Simulation summary

## Ta15Ru [Pm-3m], neutral Ta vacancy (site 4 of 4), 32-atom cell
r2SCAN+D3(BJ) results
density of states within about 0.4 eV of the Fermi energy: 1.046 states/eV per atom

## Ca5Ge3 [I4/mcm], neutral He interstitial, 32-atom cell
DFT (PBEsol) results
remark: doubtful: the average over energy may be far from the value at the Fermi level itself, and can even change the other way
density of states within about 0.4 eV of the Fermi energy: 0.488 states/eV per atom

## trigonal Sr2Cu3Al6 [P31m]
r2SCAN+rVV10 results
density of states within about 0.4 eV of the Fermi energy: 0.407 states/eV per atom

## orthorhombic Ag2Au6Sn [Imm2]
SCAN results
density of states within about 0.4 eV of the Fermi energy: 0.296 states/eV per atom

## cubic RuCoGaSi [F-43m], neutral vacancy on the cobalt sublattice, 32-atom cell
HSE06 hybrid DFT results
density of states within about 0.4 eV of the Fermi energy: 0.213 states/eV per atom

## Ta2Ni5 [C2/c], neutral Ta interstitial, 28-atom cell
r2SCAN meta-GGA results
density of states within about 0.4 eV of the Fermi energy: 0.654 states/eV per atom

## monoclinic TiSnNbS6 [Cm], bismuth incorporated on the tin sublattice, 25% Bi
rVV10 results
density of states within about 0.4 eV of the Fermi energy: 0.245 states/eV per atom

## orthorhombic MnGa2SbO8 [Cmmm], indium incorporated on the gallium sublattice, 1 in 4
DFT (PBEsol) results
density of states within about 0.4 eV of the Fermi energy: 0.281 states/eV per atom
spin polarization P close to the Fermi level: 69.65 %
total magnetic moment per cell: 4.036 Bohr magnetons
maximum spin magnetic moment on a single atom: 2.002 Bohr magnetons